Calculated properties

Q: What does transition-state theory on rev-vdW-DF2//r2SCAN+rVV10 (no better than guessing on published processes) give for the initial uptake of HfCl4 after the inhibitor butanal (100 Pa; a layer with a one-molecule gap in each cell wherever it stays) on bare TiN(100) against amorphous SiO2 terminated by 4.1 OH per nm² (precursor pressure at the surface 10 Pa) (remark: this method missed its lab check on sticking probabilities; first steps on ideal surfaces, not a film's selectivity; one patch of a glass that a learned potential made; the slab has a lower form; this approach missed its lab check on selectivity; uptake on TiN(100) is rough)?
A: The orders of magnitude in uptake-rate ratio, TiN(100) over SiO2, at 150 °C is -3.9 and the orders of magnitude in uptake-rate ratio, TiN(100) over SiO2, at 250 °C is -4.4.